{"formula": "GaAlSb2", "sg": "R3m", "xc": "TASK", "calculated TASK lowest direct band gap minus fundamental band gap [eV]": 0.00}
{"formula": "K6Si10O23", "sg": "Amm2, no. 38", "xc": "TASK", "calculated TASK lowest direct band gap minus fundamental band gap [eV]": 0.13}
{"formula": "Sr3CdO4", "sg": "R-3c, no. 167", "xc": "TASK", "calculated TASK lowest direct band gap minus fundamental band gap [eV]": 0.00}
{"formula": "CaNd2ZrN4", "sg": "Fmm2, no. 42", "xc": "TASK", "remark": "4f levels left out", "calculated TASK lowest direct band gap minus fundamental band gap [eV]": 0.00}